## gas-phase reaction Si(nPr)(OMe)3 + HF → Si(nPr)F(OMe)2 + MeOH
transition-state theory on CCSD(T)//PBE0-D3(BJ) results
remark: not checked against measurements; the barrier from the reactants' complex may be much higher
common logarithm of the pseudo-unimolecular rate constant in s⁻¹ at 200 °C with the co-reactant at 100 Pa: -4.7
common logarithm of the pseudo-unimolecular rate constant in s⁻¹ at 300 °C with the co-reactant at 100 Pa: -3.5
common logarithm of the pseudo-unimolecular rate constant in s⁻¹ at 400 °C with the co-reactant at 100 Pa: -2.7

## gas-phase reaction SiMe3(OMe) + H2O → SiMe3(OH) + MeOH
transition-state theory on PBE0-D3(BJ) results
remark: not checked against measurements; the barrier from the reactants' complex may be much higher
common logarithm of the pseudo-unimolecular rate constant in s⁻¹ at 200 °C with the co-reactant at 100 Pa: -11.3
common logarithm of the pseudo-unimolecular rate constant in s⁻¹ at 300 °C with the co-reactant at 100 Pa: -9.0
common logarithm of the pseudo-unimolecular rate constant in s⁻¹ at 400 °C with the co-reactant at 100 Pa: -7.4